Computed values

We ran r²SCAN shifted to the HSE06 gap on tetragonal Ba4ZnTiTa2O12 (I4_1/amd) and found that its refractive index at 589 nm (across c) is 2.18 and its refractive index at 589 nm (along c) is 2.20. We ran r²SCAN on trigonal EuAl2Si2 (P-3m1) and found that its mean Bader charge (Eu) is 1.32 e, its mean Bader charge (Al) is 1.81 e and its mean Bader charge (Si) is -2.47 e. We ran r²SCAN on orthorhombic SrMgIn2 (Pnma) and found that its mean Bader basin volume (Sr) is 21.4 Å³, its mean Bader basin volume (Mg) is 11.2 Å³ and its mean Bader basin volume (In) is 39.5 Å³. When olivine-type Mn2SnSe4 is calculated with r²SCAN+rVV10, the mean electron effective mass is 1.00 electron masses.